With rev-vdW-DF2, we obtain for the bond scission of adsorbed BNB that gives BN* and B* on iridium (111) a N-B distance in the transition state (breaking bond) of 2.60 Å, a magnitude of the transition state's imaginary frequency (rigid slab) of 125 cm-1, a net Bader charge on the adsorbate in the transition state of 0.25 e and a zero-point correction to the forward barrier of -0.03 eV.